Within HSE12s, the neutral point defect Al_Hf in Hf2Ti2Al3 in Cmmm, no. 65 (28-site supercell) is found to have a near-Fermi-level density of states (DOS, window half-width ≈ 0.4 eV) of 0.481 states/eV per atom.
In3Au6BiSb2 in Cm, no. 8 was studied in r2SCAN, where its density equals 11.59 g/cc, its average nearest-neighbor distance equals 2.818 Å, its a-axis length equals 7.174 Å, its b equals 12.35 Å, its c lattice constant equals 6.839 Å and its β angle of the conventional unit cell equals 110.6 °.
YRhAl5 in P4/mmm, no. 123 was studied in r2SCAN+rVV10 (remark: doubtful), where its near-Fermi-level density of states (DOS, window half-width ≈ 0.4 eV) equals 0.228 states/eV per atom.
Within LDA, In4Al5Ga3P6As6 in P1 is found to have a hole effective mass mh* harmonically averaged over directions of 0.204 m_e.